| Formula | Space group | Case | Functional | Remark | Result |
|---|---|---|---|---|---|
| wurtzite AlN with Fe on 25% of the cation sites | - | stress-free, one quasi-random Al36Fe12N48 cell | r2SCAN | not checked against measurements; an electronic state is unsure | a-axis length 3.144 angstrom; lattice constant c 5.031 angstrom |
| (101) surface of α-cristobalite SiO₂ with 4.9 Q³ silanols/nm² | - | band of the Si-O stretch of O bonded to Hf and Si (mixed with the Hf-O stretch of O bonded to Hf and Si; one mode per cell) at the reacting site before the step O-HfCl3* + MeNH2 → O-HfCl2(NHMe)* + HCl (earlier: HfCl4 binds at O-H and loses Cl as HCl), cell area 1.6 nm² | PBEsol | not checked against measurements; rough, from few k-points | in-plane infrared intensity I_x + I_y per cell 240 km/mol |
| gaseous Ir(CO)(NH3) | - | name: ammine(carbonyl)iridium | G0W0@ωB97X-D3(BJ)//ωB97X-D3(BJ) | not checked against measurements | binding energy of occupied level 1 counted down from the HOMO, degenerate levels counted once 7.2 eV; binding energy of occupied level 2 counted down from the HOMO, degenerate levels counted once 7.6 eV; binding energy of occupied level 3 counted down from the HOMO, degenerate levels counted once 8.0 eV; binding energy of occupied level 4 counted down from the HOMO, degenerate levels counted once 8.1 eV; binding energy of occupied level 5 counted down from the HOMO, degenerate levels counted once 8.2 eV; binding energy of occupied level 6 counted down from the HOMO, degenerate levels counted once 8.7 eV |
| CH4 adsorbed on bare 4H-SiC(11-20) | - | coverage 0.93 per nm², intact | r2SCAN+rVV10 | this method missed its lab check | adsorption energy (negative if bound) -0.22 eV |
| interstitial H in non-crystalline In-Mg oxide of metal ratio In:Mg = 5:1 | - | charge state q = -1, hydroxyl with r(O–In) = 2.18, 2.19 Å, r(O–Mg) = 2.31 Å and r(H···O) = 1.7 Å to the next O | r2SCAN | a learned potential made the glass; this method's wavenumbers just missed their lab check | harmonic O–H bond-stretching wavenumber 3194 1/cm; bond length d(O-H) 0.989 angstrom; Bader charge of H 0.60 e |
| W on Ga's site with added H near the interface of amorphous Al2O3 on β-Ga2O3(-201) | - | interface 1, 0.3 Å deep in β-Ga₂O₃ | HSE06 | one site in one model; the passivant doesn't stay bonded at the defect; this method missed its lab check | isotropic hyperfine coupling constant A_iso of the 183W nucleus with the most spin density, charge state +2 -63.8 MHz |
| Ti3SiC2 | P63/mmc | Rh migration by the vacancy mechanism, on Si's site, paired with a vacancy of Si | optB86b-vdW on r2SCAN geometries | not checked against measurements; a lower path may be missing; activation energies built on it missed their lab check | migration barrier within the (001) plane 0.75 eV; highest saddle-point energy for solute jumps, relative to the most stable solute–vacancy pair 0.17 eV |
| OH-terminated m-HfO₂(001) (7.6 bridging OH nm⁻²) | - | surface Hf atom (bonded to 6 O, and to Cl of the adsorbate; 1.2 Å below the adsorbate-free surface's top heavy atom) beside the adsorbed product of the step O-H* + Si2Cl6 → O-Si(SiCl3)Cl2* + HCl (SiCl3 = trichlorosilyl), surface coverage 0.95 nm⁻² | r2SCAN ΔSCF on r2SCAN+rVV10 geometries | its lab check passed, but had no case like this; its calibration, in a metal, may not carry over; the product may have lower forms; less sure for a transition metal in a compound | Hf 4f7/2 core ionization energy (relative to the vacuum level of the surface with no adsorbate, calibrated using one experimental peak) 21.78 eV |
| fluorinated m-HfO₂(1̄11) with 18.3 F/nm² | - | reaction Hf(SCH3)3* + F* + CH3SH(g) → Hf(SCH3)4* + HF(g) at a top Hf atom (originally bonded to 6 F; already out on the surface, 6.3 Å from its lattice site), reconstructed surface, 1.31 nm² cell | rev-vdW-DF2//r2SCAN+rVV10 | not checked against measurements; includes a rearrangement of the surface; the surface has many rebuilt forms, and lower ones may exist; the surface is metastable, as it has a lower form | ligand-uptake reaction energy 0.77 eV |
| gas-phase dissociative electron attachment e⁻ + SiCl3(iPr-amd) → SiCl2(iPr-amd)⁻ (rearranged) + Cl | - | iPr-amd: N,N'-diisopropylacetamidinato | B2GP-PLYP-D3(BJ)//ωB97X-D3(BJ) | not checked against measurements | 0 K thermochemical limit for the reaction 2.42 eV |
| Ta(CH₃)(NH)Cl₂* → Ta(NH)Cl₂* + CH₃* on the N-terminated ε-TaN(101̄1) surface | - | - | harmonic transition-state theory on r2SCAN+rVV10//rev-vdW-DF2 | the same calculation in rev-vdW-DF2 missed its lab check on barriers; the barrier may be far too high, as the path may not begin at the reactant's lowest pose; DFT didn't follow the whole path | log10 k_fwd (s⁻¹) at 200 °C 5.5; log10 k_fwd (s⁻¹) at 300 °C 6.7; log10 k_fwd (s⁻¹) at 400 °C 7.6; lg(k_rev/s⁻¹) at 300 °C, site-normalised, unit coverages 0.5 |
| AlSb (aluminum antimonide) | No. 216 | oxygen on the antimony sublattice at the Al-core 90° Shockley partial dislocation, Burgers vector 1/6⟨112⟩, line along ⟨110⟩, glide plane (111), core structure: glide set, with the double-period reconstruction, one defect per 17.5 Å of line | r2SCAN | this method missed its lab check in Si; the core shifts or is rebuilt, so it depends on the defects' spacing; includes the potential of a charged line, which depends on the cell | binding energy to the dislocation (positive = attractive) for a mid-gap Fermi level, charge state +1 at the core and -1 in the bulk 0.90 eV; dislocation binding energy of the defect with charge +1, positive if attractive 1.36 eV; dislocation binding energy of the defect with charge -1, positive if attractive 0.96 eV |
| hexagonal La2O3 | P-3m1 | Cu on La's site | r2SCAN with HSE06 band edges | not converged with the cell's size; less sure for a partly filled d or f shell; r2SCAN misplaces the host's 4f levels; the carriers may be the host's own; a charge may not be stable; the host's gap may be too narrow; this method missed its lab check | (+3/+4) level relative to the valence band maximum 0.39 eV; (+3/+4) level's depth below the conduction band minimum 4.90 eV |
| GeSe in non-crystalline form | - | reaction Ge-Se + H2 → Ge-H + H-Se of one molecule with one Ge-Se bond, at one Ge–Se bond (2.48 Å) chosen for its low-lying transition state, where the attacked Ge has 2 Se and 2 Ge neighbors and the leaving Se has 2 Ge neighbors and a bond angle of 86° | r2SCAN+rVV10 | not checked against measurements; a learned potential made the glass | encounter complex energy relative to the infinitely separated molecule and glass 0.02 eV |
| OH- and NH-covered beta-phase Si₃N₄(0001) (6.0 and 6.0 per nm², respectively) | - | surface N atom (bonded to 2 H and 2 Si; donating 2 H bonds to O; 1.3 Å below the adsorbate-free surface's top heavy atom) beside intact adsorbed AlMe2Cl, surface coverage 0.67 nm⁻² | r2SCAN ΔSCF on r2SCAN+rVV10 geometries | its lab check passed, but had no case like this; the surface is metastable, as it has a lower form; a bond of the surface opens | N 1s core ionization energy (relative to the vacuum level of the surface with no adsorbate, calibrated using one experimental peak) 405.34 eV; N 1s binding energy shift relative to the substrate peak 2.51 eV; N 1s BE shift from the substrate line (initial-state part only) 1.87 eV; ΔBE_final(N 1s) vs. substrate peak 0.64 eV |
| polar Pca2₁ phase of HfO₂ with 12.5 cat.% La and compensating vacancies on 3.12% of O sites | - | (001) growth plane, +2% biaxial strain, disorder represented by a single quasi-random Hf₂₈La₄O₆₂ supercell | r2SCAN+rVV10 | not checked against measurements; the polar phase is strongly distorted | a-axis length 5.374 angstrom; cell length b 5.196 angstrom; lattice constant c 5.081 angstrom |
| intermediate in the gas-phase exchange of ligands between YCl₃ and AlI₃ to give YCl₂I and AlClI₂ | - | singlet state, after bond formation but before bond cleavage | ωB97X-D3(BJ) | - | r_Al–Cl (bond formed during the reaction) 2.17 angstrom; Mayer bond order (MBO) of the Al–Cl bond created during the reaction 0.94 |
| interstitial O near the interface of amorphous Al2O3 on amorphous In3GaZn2O8 | - | 0.3 Å into the amorphous Al2O3 from interface 1, bonded to 3 Al at charge 0, bonded to 3 Al + 1 In at charge -2, Fermi level at the VBM of amorphous In3GaZn2O8, against O2 molecules | HSE06 | one site in one model; the defect moves or rebonds away from this site; not checked against measurements | E_f (q = 0) 1.12 eV |
| MgZnO₂(Pmc21):Ce_Mg 6.25%, 1.3×10²¹ cm⁻³ | - | ordered alloy, neutral dopants in a periodic supercell, undoped r2SCAN lattice parameters, without SOC | TASK on r2SCAN geometries | not checked against measurements | mean energy of the minority-spin Ce f level in the conduction band (above the valence band edge) 6.11 eV; bottom of the minority-spin Ce f level in the conduction band (above the valence band edge) 5.57 eV; top of the minority-spin Ce f level in the conduction band (above the valence band edge) 6.82 eV; filling of the minority-spin Ce f level in the conduction band 0.0 %; share on Ce of the minority-spin Ce f level in the conduction band 85 % |
| intergranular diffusion of Ti along the Σ5 (210)[001] symmetrical tilt boundary in fcc Ir | - | - | PBEsol | the same calculation in r2SCAN missed its lab check | energy of substitutional Ti above the most favourable Ti configuration there 0.00 eV; energy of substitutional Ti paired with an Ir-site vacancy, relative to the lowest-energy Ti state there 1.32 eV; ΔE of the Ti interstitial or interstitialcy vs. the most stable Ti configuration there 1.74 eV |
| the gas-phase protolysis TaH(CH3)2Cl2 + H2 → TaH2(CH3)Cl2 + CH4 | - | - | ωB97M-V//ωB97X-D3(BJ) | this method missed its lab check on activation energies | enthalpy of activation at 298 K (singlet pathway, from separated reactants) 92.2 kJ mol⁻¹ |
| wurtzite Al₀.₆₇Sc₀.₃₃N(0001) film sandwiched between two Pt(111) electrodes under short-circuit boundary conditions | - | 8 cation planes thick, ordered alloy with zigzag chains of the rarer cation, fcc Pt strained to fit the film, abrupt single-domain model, polarized from bottom to top, with one N vacancy in the layer of cation plane 2 from the bottom, one per 55 Å², neutral cell, planes counted from the interface that the polarization points away from | r2SCAN+rVV10 | not checked against measurements | energy shift of the bands in cation layer 7 upon defect formation (E_F set to zero) -0.06 eV; energy shift of the bands in cation layer 8 upon defect formation (E_F set to zero) -0.03 eV |
| NH₂* → NH* + H* on a RuSi(110) slab (CsCl type, Ru/Si-terminated) with a preadsorbed Si coverage of 14.4 nm⁻² | - | surface cell area 0.97 nm² | rev-vdW-DF2 | this method missed its lab check on clean surfaces' barriers | ΔE_TS relative to the clean surface (gas-phase reference for both) -0.64 eV |
| Ti₂N (titanium nitride) | No. 136 | chlorine trapped by the nitrogen vacancy | RPBE on rescaled r2SCAN geometries | not checked against measurements; the lowest interstitial has a host atom off its site, which may take a high barrier to reach; in the undisturbed crystal it would dissolve less, bind to vacancies more strongly and perhaps move faster | log₁₀ c_v for 50% Cl trapping at 100 °C (c_v in vacancies per host atom) -24.7; log₁₀ c_v for 50% Cl trapping at 400 °C (c_v in vacancies per host atom) -13.5; log₁₀ c_v for 50% Cl trapping at 800 °C (c_v in vacancies per host atom) -8.2 |
| GaN(0001) with a 3/4 ratio of F to top-layer Ga, after replacement of 2.9 N per nm² with 3 F per N | - | reaction N(surface) + 3/2 F2(g) → 3 F(surface) + 1/2 N2(g), 1.05 nm² surface cell | r2SCAN+rVV10 | not checked against measurements; a rebuilt layer, which a real surface needn't reach; the polar slab has an unscreened field | avg. reaction energy, zero to current coverage -10.51 eV |
| a-InGaZnO₄ (6.9 OH/nm²) | - | band of the Zn-O stretch of O bonded to Ga, In and Zn (mixed with the In-O stretch of O bonded to Ga, In and Zn; skeletal bend at Ga bonded to five O; one mode per cell) at the reacting site after the step O-H* + ZnEt2 → O-ZnEt* + C2H6, cell area 1.2 nm² | r2SCAN+rVV10 | such values missed their lab check in r2SCAN+rVV10; one small patch, and a learned potential made the glass; noisy force constants; the product may have lower forms | ν̃_harm 699 1/cm; harmonic vibrational frequency upon H-to-D isotopic substitution 697 1/cm |
| the reaction Ti(N(CH3)2)3(Cp)* → Ti(CH3NCH2)(N(CH3)2)2(Cp)* + H* on Si-terminated C49-TiSi2(021) (axes a < c < b) | - | - | RPBE//rev-vdW-DF2 | - | E_TS − E(gas-phase reactant) 0.87 eV |
| ligand redistribution RuCl₄(g) + SiH(CH₃)₃(g) → RuHCl₃(g) + SiCl(CH₃)₃(g) | - | - | transition-state theory with Eckart tunneling on PBE0-D3(BJ)//ωB97X-D3(BJ) | not checked against measurements; a ground state's spin is unsure | log10 k at 100 °C (high-pressure limit, k in cm³ molecule⁻¹ s⁻¹) -17.7; log10 k at 200 °C (high-pressure limit, k in cm³ molecule⁻¹ s⁻¹) -17.0; log10 k at 300 °C (high-pressure limit, k in cm³ molecule⁻¹ s⁻¹) -16.6; log10 k at 400 °C (high-pressure limit, k in cm³ molecule⁻¹ s⁻¹) -16.3 |
| amorphous SiC:H dielectric whose H atomic fraction is 42% (represented by Si₄₀C₄₄H₆₀) | - | reaction Si-C + H2S → Si-SH + H-C of one molecule with one Si-C bond, single 1.9 Å bond chosen for low E_TS, 4 C around the attacked Si and 4 Si around the leaving C, whose other bonds make 86°, 121° and 122° with this one | rev-vdW-DF2 on r2SCAN+rVV10 geometries | barely checked against measurements; the glass is a bond-switching model; probably about 0.2 eV too low, to judge by coupled cluster on molecules | barrier height ΔE‡ relative to the infinitely separated molecule and glass 1.34 eV; reaction barrier measured from the molecule's most stable state beside the bond 1.00 eV |
| amorphous CaMgSi2O6 | - | one H2O molecule | r2SCAN+rVV10 | not checked against measurements; a learned potential made the glass; for the intact gas, which may also react with the glass; in some cells the gas reacts beyond the saddle, or a lower path may be missing, or one of the path's saddles is unconfirmed, so the barrier may be too low | energy barrier for permeation from the gas phase to the highest saddle point on the most favourable path through the glass, median across 5 simulation cells 0.29 eV; permeation activation energy E_P including zero-point energy (highest point of the easiest path across the glass, gas-phase reference, 5-cell median) 0.42 eV; diffusion energy barrier ΔE_diff (top of the easiest pathway through the glass, with the lowest-energy site as zero), median value for 5 cells 1.71 eV; E_diff incl. ZPE (top of easiest path through the glass vs. lowest site, median of 5 cells) 1.73 eV |
| a-Si₂N₂O carrying 1.7 NH₂, 3.4 OH and 3.4 NH groups per square nanometre | - | surface O atom (bonded to H and Si, and to In of the adsorbate; donating an H bond to N; 1.0 Å below the adsorbate-free surface's top heavy atom) beside intact adsorbed InMe3, surface coverage 0.85 nm⁻² | r2SCAN ΔSCF on r2SCAN+rVV10 geometries | its lab check passed, but had no case like this; one small patch, and a learned potential made the glass; the surface is metastable, as it has a lower form | O 1s core ionization energy (relative to the vacuum level of the surface with no adsorbate, calibrated using one experimental peak) 537.26 eV; O 1s binding energy shift relative to the substrate peak 0.91 eV; O 1s BE shift from the substrate line (initial-state part only) 0.57 eV; ΔBE_final(O 1s) vs. substrate peak 0.34 eV |
| pristine AlN(101̄0) | - | ordered monolayer of the carboxylic acid C13H23F3O2 (R-COOH → RCOO* + H*, R = 12,12,12-trifluorododecyl, H* on a surface anion), 2-molecule cell, 2.59 molecules/nm² | r2SCAN+rVV10 on rev-vdW-DF2 geometries | this kind of calculation missed its lab check; such changes were mostly too negative | work function shift relative to the uncoated surface, from the vacuum potential step in the absence of band bending -1.06 eV |